Formula	Space group	Case	Method	Remark	Result
In2S3	I41/amd	(001) surface	the study of adsorption in HSE06 (starting from r2SCAN's structures)	at this coverage	hybrid-DFT (HSE06) adsorption energy for *H 0.84 eV
Ga2ZnZr(111)	P4/mmm	-	the study of adsorption in HSE06 (starting from r2SCAN's structures)	-	hybrid-DFT (HSE06) adsorption energy for *H -0.357 eV
Pr2Zr2O7	Fd-3m	(110) surface	the study of adsorption in HSE06 (starting from r2SCAN's structures)	at this coverage	hybrid-DFT (HSE06) adsorption energy for *H -1.396 eV
C2OTh4(0001)	R-3m	-	the study of adsorption in HSE06 (starting from r2SCAN's structures)	-	hybrid-DFT (HSE06) adsorption energy for *H -1.19 eV
HfPZr(101)	Pnma	-	the study of adsorption in HSE06 (starting from r2SCAN's structures)	-	hybrid-DFT (HSE06) adsorption energy for *H -1.416 eV
Au7Ge2K4(0001)	R-3m	-	the study of adsorption in HSE06 (starting from r2SCAN's structures)	-	hybrid-DFT (HSE06) adsorption energy for *H -0.21 eV
HfN2Th(10-14)	R-3m	-	the study of adsorption in HSE06 (starting from r2SCAN's structures)	-	hybrid-DFT (HSE06) adsorption energy for *H -0.74 eV; hybrid-DFT (HSE06) adsorption energy for *S -2.25 eV; HSE06 adsorption energy of H relative to that of S 1.50 eV
C2OTi4(100)	C2/m	-	the study of adsorption in HSE06 (starting from r2SCAN's structures)	-	hybrid-DFT (HSE06) adsorption energy for *H -1.52 eV